{"compound": "one CO molecule on a suspended pristine bilayer of hexagonal SiO2", "method": "rev-vdW-DF2 on r²SCAN+rVV10 geometries", "remark": "r2SCAN+rVV10 missed its lab check on the few such cases measured; partly strain, at r2SCAN+rVV10's lattice constant", "ΔE (free gas → permeation TS) [eV]": 0.77, "penetration barrier relative to the physisorption minimum [eV]": 0.87, "overall translocation barrier relative to the in-pore binding site [eV]": 0.68}
{"compound": "one Kr atom on free-standing graphene with a six-atom hole (one ring) whose 6 rim atoms each carry one H", "method": "rev-vdW-DF2 on r²SCAN+rVV10 geometries", "remark": "r2SCAN+rVV10 missed its lab check on the few such cases measured; partly strain, at r2SCAN+rVV10's lattice constant", "ΔE (free gas → permeation TS) [eV]": 2.78, "penetration barrier relative to the physisorption minimum [eV]": 2.93}
{"compound": "one H2 molecule on free-standing monolayer h-BN with a four-atom hole (one N and its three neighbours) whose 6 rim atoms each carry one H", "method": "HSE06-D3(BJ) on r²SCAN+rVV10 geometries", "remark": "r2SCAN+rVV10 missed its lab check on the few such cases measured; partly strain, at r2SCAN+rVV10's lattice constant", "ΔE (free gas → permeation TS) [eV]": 0.38, "penetration barrier relative to the physisorption minimum [eV]": 0.47}
{"compound": "one H2O molecule on free-standing graphene with a divacancy", "method": "rev-vdW-DF2 on r²SCAN+rVV10 geometries", "remark": "r2SCAN+rVV10 missed its lab check on the few such cases measured; bonds of the sheet break open; one such state, which may not be the lowest", "energy relative to the free gas (dissociated and chemisorbed) [eV]": -4.19}
{"compound": "one H2 molecule on free-standing monolayer 1H-MoS2 with one Mo vacancy", "method": "HSE06-D3(BJ) on r²SCAN+rVV10 geometries", "remark": "r2SCAN+rVV10 missed its lab check on the few such cases measured; one such state, which may not be the lowest", "energy relative to the free gas (dissociated and chemisorbed) [eV]": -1.38}
{"compound": "one He atom on free-standing monolayer h-BN with a ten-atom hole (two fused rings) whose 8 rim atoms each carry one H", "system": "the relaxed defect's two sides differ, and one is called the upper", "method": "r²SCAN+rVV10", "remark": "r2SCAN+rVV10 missed its lab check on the few such cases measured", "ΔE (free gas → permeation TS) [eV]": 0.061, "adsorption energy (in its physisorption well on the upper side, negative if bound) [eV]": -0.012, "barrier to pass through the sheet from its physisorption well on the upper side [eV]": 0.073}
{"compound": "one Ne atom on free-standing monolayer h-BN with a six-atom hole (one ring) whose 6 rim atoms each carry one H", "method": "HSE06-D3(BJ) on r²SCAN+rVV10 geometries", "remark": "r2SCAN+rVV10 missed its lab check on the few such cases measured; partly strain, at r2SCAN+rVV10's lattice constant", "ΔE (free gas → permeation TS) [eV]": 0.84, "penetration barrier relative to the physisorption minimum [eV]": 0.87}
{"compound": "one Ar atom on free-standing graphene with a six-atom hole (one ring)", "method": "HSE06-D3(BJ) on r²SCAN+rVV10 geometries", "remark": "r2SCAN+rVV10 missed its lab check on the few such cases measured; partly strain, at r2SCAN+rVV10's lattice constant", "ΔE (free gas → permeation TS) [eV]": 0.39, "penetration barrier relative to the physisorption minimum [eV]": 0.51}